First-principles data

Within r2SCAN with a full core hole, an O atom (of a hydroxyl; neighbours In at 2.19 Å (which has 6 O), In at 2.20 Å (6 O), Zn at 2.27 Å (4 O); H at 0.981 Å; 0.98 Å from the defect) at interstitial H (charge +1; as a hydroxyl; nearest metals In at 2.6 Å, In at 2.6 Å, Zn at 2.8 Å, Ga at 3.0 Å and Ga at 3.0 Å) in low-density non-crystalline InGaZnO4 (mass density 5.53 g/cm³) (1 eV broadening, energy scale calibrated to ZnO's measured peak) (remark: such values missed their lab check; a learned potential made the glass) is found to have an onset of the O K-edge absorption (where the cross-section reaches 0.25 Mb) of 533.58 eV, a centroid of the O K-edge absorption (over 528 to 548 eV) of 539.00 eV, a peak energy of the O K-edge absorption (1st of 3 peaks) of 536.0 eV, a peak energy of the O K-edge absorption (2nd of 3 peaks) of 539.6 eV and a peak energy of the O K-edge absorption (3rd of 3 peaks) of 542.0 eV.